First-principles data

DFT-LDA gives MgO₃Zn₂ (space group Imm2, no. 44) (remark: doubtful: it includes the strain energy of another functional's geometry) a formation energy of -2.00 eV per atom. PBE+U gives Mn₄NiO₅ (space group Amm2, no. 38) a formation energy of -1.76 eV per atom. r²SCAN+rVV10 predicts that AsPbRh₄ (space group R3̄m, no. 166) (remark: doubtful: it includes the strain energy of another functional's geometry) has a formation energy of -0.10 eV per atom. r2SCAN meta-GGA gives AlSnTi₄W₂ (space group R3̄m, no. 166) (remark: doubtful: it includes the strain energy of another functional's geometry) a formation energy of -0.24 eV per atom. optB88-vdW gives WMo3Te8 (space group Imm2) (remark: doubtful: it includes the strain energy of another functional's geometry) a formation energy of -0.12 eV per atom. GGA-PBE predicts that Ba2TiZrO6 (space group P4/mmm) (remark: doubtful: it includes the strain energy of another functional's geometry) has a formation energy of -3.16 eV per atom. GGA-PBEsol predicts that AlMoN₂ (space group R3̄m, no. 166) has a formation energy of -0.93 eV per atom. GGA-PBE gives PbGa2ZrO6 (space group R32) (remark: doubtful: it includes the strain energy of another functional's geometry) a formation energy of -1.88 eV per atom. r2SCAN meta-GGA gives Hf₂Pt₃Se₁₀ (space group P3̄m1, no. 164) (remark: doubtful: it includes the strain energy of another functional's geometry) a formation energy of -0.88 eV per atom. GGA-PBE predicts that Ge₂LuMn (space group Cmmm, no. 65) has a formation energy of -0.50 eV per atom. GGA-PBE gives GeO₃Zr (space group Amm2, no. 38) a formation energy of -2.35 eV per atom. rSCAN gives Cl₃Hf (space group P6₃/mcm, no. 193) (remark: doubtful: it includes the strain energy of another functional's geometry) a formation energy of -1.97 eV per atom. In experiments on Cl3Hf (phase not stated), the formation enthalpy is -195 kcal/mol (298 K). PET-OMat-S+D3(BJ) (machine-learned potential) gives Cd₃Cs₂N₂Se (space group P6/mmm, no. 191) a formation energy of 0.17 eV per atom. SCAN predicts that LiHfZr2 (space group Pmm2) (remark: doubtful: it includes the strain energy of another functional's geometry) has a formation energy of 0.26 eV per atom. PET-OMat-S (machine-learned potential) gives HfN₆W₅ (space group C2/m, no. 12) a formation energy of -0.25 eV per atom. PET-OMat-S (machine-learned potential) gives TaS4 (space group P4/mcc) a formation energy of -0.55 eV per atom.